Calculated properties

the decomposition AlHCl* → AlCl* + H* over Al-terminated γ-TiAl(110) was studied in harmonic transition-state theory on optB88-vdW//rev-vdW-DF2 (remark: the same calculation in rev-vdW-DF2 missed its lab check on barriers; no saddle was found on the path), where its log10 of the forward rate constant in s⁻¹ (200 °C) equals 12.6, its log10 of the forward rate constant in s⁻¹ (300 °C) equals 12.9, its log10 of the forward rate constant in s⁻¹ (400 °C) equals 13.0 and its log10 of the backward rate constant in s⁻¹ (300 °C, per site at unit coverages) equals 8.5.
Within harmonic transition-state theory on RPBE//rev-vdW-DF2, SiH(CH3)3* → SiH(CH3)2* + CH3* on Mo(110) (remark: it probably has a faster way to split; the reactant is unbound in this method, so this means little) is found to have a log10 of the forward rate constant in s⁻¹ (200 °C) of -0.9, a log10 of the forward rate constant in s⁻¹ (300 °C) of 1.2 and a log10 of the forward rate constant in s⁻¹ (400 °C) of 2.6.
Within harmonic transition-state theory on r2SCAN+rVV10//rev-vdW-DF2, the reaction AlH(N(CH3)2)* → Al(N(CH3)2)* + H* on Al-terminated Al3Ta(110) (remark: the same calculation in rev-vdW-DF2 missed its lab check on barriers) is found to have a log10 of the forward rate constant in s⁻¹ (200 °C) of 3.6, a log10 of the forward rate constant in s⁻¹ (300 °C) of 5.2 and a log10 of the forward rate constant in s⁻¹ (400 °C) of 6.4.
Within harmonic transition-state theory on r2SCAN+rVV10//rev-vdW-DF2, the dissociation of adsorbed SiHOCH3 into adsorbed CH3O and SiH on the Si-terminated TaSi2(10-12) surface (remark: the same calculation in rev-vdW-DF2 missed its lab check on barriers; the surface itself rearranges) is found to have a log10 of the forward rate constant in s⁻¹ (200 °C) of 10.5, a log10 of the forward rate constant in s⁻¹ (300 °C) of 10.8 and a log10 of the forward rate constant in s⁻¹ (400 °C) of 11.1.